When the (0001) face of Na3As-type Rb3As (21.8 Å thin film) is calculated with DFT-PBE, the surface formation energy is 0.17 J/m2.
We ran DFT (LDA) on the (010) face of Mg2CdHg2S2Te3 in Cm, No. 8 (8.7 Å thin film) and found that its surface formation energy is 0.35 J/m2.
We ran DFT (LDA) on the (10-10) face of wurtzite AlN in P6_3mc, No. 186 (16.1 Å thin film) and found that its surface formation energy is 2.49 J/m2.
We ran DFT (LDA) on the (111) face of Fe in Fm-3m, No. 225 (5.9 Å thin film) (remark: doubtful) and found that its surface formation energy is 3.24 J/m2. In experiments on Fe (phase not stated), the mean surface energy is 2.08 J/m² (at melting point).
We ran PET-OMAD-S (machine-learned potential) on the (0001) face of hexagonal Na3Bi in P6_3/mmc, No. 194 (19.3 Å thin film) and found that its surface formation energy is 0.25 J/m2.
When the (110) face of SrCaPBr in P4/mmm, No. 123 (9.2 Å thin film) is calculated with DFT (LDA) (remark: doubtful: it includes the strain energy of another functional's geometry), the surface formation energy is 0.42 J/m2.
We ran DFT-PBEsol on the (010) face of NbMo in Cmmm, No. 65 (4.5 Å thin film) and found that its surface formation energy is 2.75 J/m2.
When the (100) face of Fe5Ni2 in C2/m, No. 12 (8.2 Å thin film) is calculated with PET-OMat-S (machine-learned potential), the surface formation energy is 2.32 J/m2.
When the (110) face of L10 MnGa (3.8 Å thin film) is calculated with PET-OMat-S (machine-learned potential), the surface formation energy is 1.29 J/m2.
We ran DFT-PBE on the (101) surface of tetragonal BaFe2As2 in I4/mmm (11.3 Å film) (remark: doubtful) and found that its surface formation energy is 1.18 J/m2.
When the (001) surface of WMo6 in C2/m (10.4 Å film) is calculated with DFT-r2SCAN (remark: doubtful: it includes the strain energy of another functional's geometry), the surface formation energy is 3.31 J/m2.
We ran DFT-PBE on the (010) face of MgZn2O3 in Imm2, No. 44 (19.4 Å thin film) (remark: doubtful: it includes the strain energy of another functional's geometry) and found that its surface formation energy is 0.94 J/m2.
We ran PET-OMAD-S+D3(BJ) (machine-learned potential) on the (11-20) face of InGaPAs in P3m1, No. 156 (6.2 Å thin film) and found that its surface formation energy is 0.89 J/m2.
When the (010) face of PtAu3 in C2/m, No. 12 (8.5 Å thin film) is calculated with SevenNet-l3i5 (machine-learned potential), the surface formation energy is 1.23 J/m2.
We ran DFT-r2SCAN on the (10-10) face of NiAs-type NiS (14.9 Å thin film) (remark: doubtful: it includes the strain energy of another functional's geometry) and found that its surface formation energy is 0.61 J/m2.
When the (100) face of Pb5S2Se3 in I4/mmm, No. 139 (4.3 Å thin film) is calculated with MACE-MPA-0 (machine-learned potential), the surface formation energy is 0.16 J/m2.